DFT results

Y5N4 [No. 164], NSP calculation by r2SCAN => V/N 16.6 Å3/atom
manganese disilicide [No. 123] by r2SCAN => largest atom-resolved magnetic moment 0.78 μB, J_s 0.00 T, abs((N_↑ − N_↓)/(N_↑ + N_↓)) at E_F 0.00 %, energetic preference for ferromagnetism over the lowest-lying alternative ordering -13 meV per magnetic atom